First-principles data

formula; space group; functional; result
hexagonal Zr2Sb; P-62m; DFT (r2SCAN); "wavelength of the reflectance dip 440 nm; reflectance at the dip 36 %"
triclinic C9H6S2; P-1; r2SCAN+rVV10; formation energy per atom 0.07 eV/atom
monoclinic Na4OsN3; Cc; DFT (r2SCAN); "hull distance 12 meV/atom; E_coh per atom 3.57 eV/atom; ρ_calc 4.19 g cm⁻³; DFT+SOC formation energy -0.219 eV/atom"
tetragonal Ti4MnPd; P4/mmm; DFT (r2SCAN); "per-atom electron population of the occupied Ti(3d) states 2.9; centre of gravity of the occupied Ti 3d states with respect to the Fermi energy -1.33 eV; per-atom electron population of the occupied Mn(3d) states 5.8; centre of gravity of the occupied Mn 3d states with respect to the Fermi energy -2.19 eV; per-atom electron population of the occupied Pd(4d) states 9.2; centre of gravity of the occupied Pd 4d states with respect to the Fermi energy -4.07 eV"
Pt4GaAl3; R3; DFT (r2SCAN); "average atomic basin volume of platinum from Bader analysis 22.7 Å3; average atomic basin volume of gallium from Bader analysis 10.9 Å3; average atomic basin volume of aluminum from Bader analysis 5.0 Å3"
rhombohedral Cu6MgS6; R-3m; DFT (r2SCAN); worst-axis resistivity scaling figure of merit ρ_0 × λ 137 ×10⁻¹⁶ Ω m²
monoclinic Pd2GaSb; P21/c; DFT (r2SCAN); formation energy per atom -0.51 eV/atom
trigonal Ba3Bi2MnO9; P-3m1; r2SCAN+U; "average atomic basin volume of barium from Bader analysis 22.6 Å3; average atomic basin volume of bismuth from Bader analysis 13.2 Å3; average atomic basin volume of manganese from Bader analysis 7.5 Å3; average atomic basin volume of oxygen from Bader analysis 13.5 Å3"